First-principles data

tetragonal MgSe (#136) / G0W0@HSE06 / minimum direct G0W0 band gap (HSE06 starting point) 4.78 eV / smallest vertical gap relative to the band gap E_g, both from HSE06-based G₀W₀ 0.00 eV [measured: MgSe (zincblende, F-43m): band gap 4.0 eV]
rhombohedral TlBiTe2 (#166) / HSE06 / calculated energy band gap 0.8 eV
orthorhombic Bi2Se2S (#62) / r²SCAN+rVV10 / mass per unit volume 7.33 g/cm³ / energy relative to the most stable decomposition products 13 meV per atom / cohesive energy of the solid 3.15 eV/atom
tetragonal AcAgSe2 (#140) / r²SCAN+rVV10 / ΔH_f -1.4 eV/atom